[rev-vdW-DF2] MoBr4 adsorbed on Mo(110) precovered with 3.6 C2H5 per nm², 1.12 nm² cell (remark: an adsorbed state may be short-lived): shortest bond from adsorbate Mo to surface Mo = 2.54 Å, smallest bond length between Br of the adsorbate and Mo of the surface = 2.69 Å, longest molybdenum-bromine bond length in the adsorbate = 2.76 Å